First-principles data

As1 Ca1 Cu1 in P63/mmc, Li incorporated on the Ca sublattice / r2SCAN with HSE06 band edges (remark: Its formation energy is below zero at every Fermi level, so either the crystal takes up this defect in bulk, or a competing phase that would limit it isn't listed) / acceptor ionization energy (-/0): 0.01 eV / (-/0) defect level below the bottom of the conduction band: 0.51 eV
ordered Mg0.5Cd0.5S in P-4m2, (100) surface plane, CdS termination above MgS, from the bulk band edges / r2SCAN meta-GGA / ionization energy: 6.71 eV
In1 Sc1 Zr6 in P4/mmm, (001) surface plane, 2 Zr termination above ZrIn and, on the other side, ScZr termination above 2 Zr / r2SCAN meta-GGA / average surface energy: 1.56 J m-2 / average tensile surface stress (τ_11 + τ_22)/2: 1.6 N/m
Ag2 Cd1 Ge1 S4 in Pmn21, Al incorporated on the Ge sublattice, in the growth that favours it most / r2SCAN with HSE06 band edges (remark: further charges may be stable) / ΔE_f(q = +1) with the Fermi energy at the VBM: 1.14 eV / ΔE_f(q = 0) with the Fermi energy at the VBM: 1.17 eV / ΔE_f(q = -1) with the Fermi energy at the VBM: 1.17 eV
2H-molybdenum disulfide in P63/mmc, S antisite on the Mo site / HSE06 hybrid DFT / zero-phonon transition energy for hole capture by the q = -1 defect: 0.80 eV / d_FC (hole capture, initial charge state -1): 0.04 eV / PL peak position for radiative hole capture by the -1 charge state: 0.75 eV / PL band width W(300 K) for hole capture by the -1 state: 0.11 eV
Na2CuP2O7 in C2/c, (001) surface, ending in half a plane of CuO2 over O, from the bulk band edges / HSE06 hybrid DFT / ionization energy: 7.70 eV
Na4OI2 in I4/mmm, (210) surface, ending in Na4OI2 over Na4OI2, from the bulk band edges / r2SCAN meta-GGA / ionization energy: 4.35 eV
Sc2AlSi2 in P4/mbm, (110) surface, ending in half a plane of Al over Sc / r2SCAN meta-GGA / outward relaxation of surface Al atoms relative to the slab center: -0.17 Å